Computed values

transition-state theory on RPBE//r2SCAN+rVV10 predicts that the reaction PH3(g) + H* → PH2* + H2(g) (exchange with a surface group; the two bonds swap partners) at a surface Si atom on hydrogen-terminated Si(001)-2×1 surface, in-plane strain −1.5% (positive = tensile) (2.29 nm² supercell) (remark: not checked against measurements) has a log10 of the rate of crossing the barrier in s⁻¹ (from the gas at 1 Torr, per free site, 400 °C) of -14.5, a log10 of the rate of crossing the barrier in s⁻¹ (from the gas at 1 Torr, per free site, 600 °C) of -10.4, a log10 of the rate of crossing the barrier in s⁻¹ (from the gas at 1 Torr, per free site, 800 °C) of -7.8 and a log10 of the rate of crossing the barrier in s⁻¹ (from the gas at 1 Torr, per free site, 1000 °C) of -6.0. transition-state theory on RPBE//r2SCAN+rVV10 gives the etch step (*O)3SiF + HCl(g) → (*O)2SiClF + *OH (HCl breaking the Si-O back bond) on amorphous SiO2 surface with an OH density of 4.1 nm⁻² (starting geometry around one Si atom: Si-F bond of 1.58 Å, Si-O bonds of 1.60, 1.61 and 1.63 Å, in a cell of 1.45 nm²) (remark: r2SCAN+rVV10 missed its lab check on barriers; one patch of a glass that a learned potential made; one site of one small amorphous model; the reference surface relaxed to a lower form; the surface is metastable, as it has a lower form) a log10 of the rate of crossing the barrier in s⁻¹ (from the gas at 1 Torr, per free site, 25 °C) of -22.6, a log10 of the rate of crossing the barrier in s⁻¹ (from the gas at 1 Torr, per free site, 250 °C) of -11.9 and a log10 of the rate of crossing the barrier in s⁻¹ (from the gas at 1 Torr, per free site, 600 °C) of -6.2.